Simulation summary

| Compound | Case | Theory | Remark | Result |
|---|---|---|---|---|
| Ge–O bond cleavage in GeF3-OGe(OH)3 (a cluster model of GeO2) by HF in aqueous solution | 3 added explicit waters, c(etchant) = 1 mol/L, associative path instead of the lowest path located | r²SCAN-D4/SMD//B3LYP-D4 | this method missed its lab check; rough, as a constrained structure stands in for a saddle | Gibbs energy of activation at 25 °C taken as the largest increase from the reactants or any preceding minimum 30.5 kJ mol⁻¹ |
| clean TiN (100) facet | reaction [C4H9O3P]H* + MoO2Cl2 → [C4H9O3P]MoOCl2(OH)* at a full inhibitor layer of butylphosphonic acid (bound by BuPO3H2 → PC4H10O3* + ½ H2; 5.6 per nm²), surface cell area 1.78 nm², p = 10 Pa | transition-state theory on r²SCAN+rVV10 | not checked against measurements; a higher saddle may lie on the way; the product can fall back, so it assumes a further step that takes 1 s; with estimated vibrations | log10 of the site-normalized net reaction rate in s⁻¹ at 250 °C, with competing channels neglected -32.2; log10 of the site-normalized net reaction rate in s⁻¹ at 400 °C, with competing channels neglected -28.4; log10 of the site-normalized net reaction rate in s⁻¹ at 550 °C, with competing channels neglected -26.0 |
| hydroxylated α-Al2O3(0001), with 15.3 bridging OH per nm² | band of the bend of CH bonded to two C and Hf (the 8th highest in wavenumber of 8 such; one mode per cell) at the reacting site after the step O-H* + Hf(MeCp)2Me(OMe) → O-Hf(MeCp)2(OMe)* + CH4, 1.4 nm² cell | r²SCAN+rVV10 | not checked against measurements; the product may have lower forms | per-cell infrared absorption intensity for light polarized normal to the surface 9.7 km/mol |
| bare Cu(111) versus methylated amorphous SiO2 (a model of SiOCH), with 2.8 Si-CH3 and 1.4 OH per nm² | initial uptake of tetraisopropoxohafnium with no inhibitor, at 10 Pa precursor | transition-state theory on optB88-vdW//r²SCAN+rVV10 (no better than guessing on published processes) | r2SCAN+rVV10 missed its lab check on sticking probabilities; first steps on ideal surfaces, not a film's selectivity; one patch of a glass that a learned potential made; the slab may have a lower form; this approach missed its lab check on selectivity; uptake on Cu(111) may be too high | log10 of the uptake rate ratio of Cu(111) to SiOCH at 150 °C 0.0 |